Calculated properties

At the r2SCAN+rVV10//rev-vdW-DF2 level, the reaction Ir(C2H4)* → Ir* + C2H4* on Si-terminated IrSi(011) (axes b < a < c) (remark: this method puts whole depositions too far uphill) shows a reaction energy E_rxn, non-interacting separate adsorbates of 0.64 eV.
At the HSE06 level, interstitial N in a heterostructure of amorphous HfO2 between TiN(001) electrodes (interface #1, 2.2 Å from the electrode's outermost atomic layer, 8.6×10¹³/cm²) (remark: one site in one model; the defect moves or rebonds away from this site) shows a Bader electron transfer from the defect to the electrode of -1.33 and a QTAIM atomic charge of N of -1.78 e.